compound & case & theory & directionally averaged hole effective mass (harmonic mean) [m_0] & energy relative to the unstrained structure [meV per atom] & average in-plane stress (σ$_{xx}$ + σ$_{yy}$)/2 (tensile > 0) [GPa] \\
\hline
defect chalcopyrite HgGa$_{2}$Se$_{4}$ & (001) plane strained biaxially by +2%, remaining dimensions unchanged & r2SCAN meta-GGA & 0.326 & 4.591 & 1.457 \\